{"formula": "Nb3V", "sg": "Fm-3m", "case": "using the TiNb3 cell parameters", "xc": "TPSS", "density of states N(E) averaged over approximately E_F ± 0.2 eV [states/eV per atom]": 1.663, "average Fermi velocity [10⁵ m/s]": 4.249}
{"formula": "Ag3Pd", "sg": "I4/mmm", "case": "using the Ag3Cu cell parameters", "xc": "LDA (VWN)", "density of states N(E) averaged over approximately E_F ± 0.2 eV [states/eV per atom]": 0.294, "average Fermi velocity [10⁵ m/s]": 10.25}